Within r2SCAN+rVV10, a neutral Te vacancy (next to 3 W) in TaWTe4 (P-6m2) (24-atom cell, from the pure elements) (remark: doubtful: it includes the strain energy of another functional's geometry) is found to have a defect formation energy of 3.4 eV.
Within AM05, a neutral vacant La site (VLa) in La₂PbSnO₆ (R-3, no. 148) (relative to the pure elements, supercell of 30 atoms) (remark: doubtful: it includes the strain energy of another functional's geometry) is found to have a defect formation energy of 9.8 eV.
Within SevenNet-l3i5 (machine-learned potential), a neutral vacant Si site (VSi) (site 5 of 5) in ordered Ge₀.₃₇₅Si₀.₆₂₅ (P3m1, no. 156) (in the silicon-rich limit, using a cell of 32 atoms) is found to have a defect formation energy of 1.8 eV.
A neutral O vacancy (site 2 of 2) in SnO2 (Cmmm) (under -2.4% of biaxial strain in the (110) plane, 24-atom cell, O-rich) was studied in DFT (LDA) (remark: doubtful: it includes the strain energy of another functional's geometry), where its defect formation energy equals 4.7 eV.
A neutral N vacancy in Zr2TaC2N (I4/mmm) (30-atom cell, from the pure elements) was studied in PET-OMat-S (machine-learned potential), where its defect formation energy equals 2.1 eV.
Neutral antisite Se on the Sn sublattice (SeSn) in a sheet of tin(IV) selenide (in the tin-rich limit, using a cell of 36 atoms) was studied in SevenNet-l3i5 (machine-learned potential), where its defect formation energy equals 2.4 eV.
Within DFT (PBEsol), neutral interstitial O (Oᵢ) in Ba₄As₃ (I-43d, no. 220) (in the arsenic-rich limit, using a cell of 28 atoms) is found to have a defect formation energy of -2.5 eV.
Within SevenNet-l3i5 (machine-learned potential), a neutral Hf vacancy (next to 3 C) in Hf4Al2CN (P-3m1) (32-atom cell, from the pure elements) is found to have a defect formation energy of 4.6 eV.
A neutral Mg vacancy (site 1 of 2) in Mg2Cd4ZnHgTe8 (Imm2) (32-atom cell, from the pure elements) was studied in DFT (PBE) (remark: doubtful), where its defect formation energy equals 3.3 eV.
Within WC, neutral interstitial C (Cᵢ) in CsCl-type ruthenium monosilicide (in the silicon-rich limit, using a cell of 32 atoms) (remark: doubtful: it includes the strain energy of another functional's geometry) is found to have a defect formation energy of 4.0 eV.
Within PBE+rVV10L, a neutral Ni vacancy in NiAsP (Pca21) (24-atom cell, from the pure elements) (remark: doubtful: it includes the strain energy of another functional's geometry) is found to have a defect formation energy of 3.4 eV.
Within DFT (PBE), a neutral vacant Pt site (VPt) (site 1 of 3) in PdPtGe (P1, no. 1) (relative to the pure elements, supercell of 27 atoms) is found to have a defect formation energy of 0.4 eV.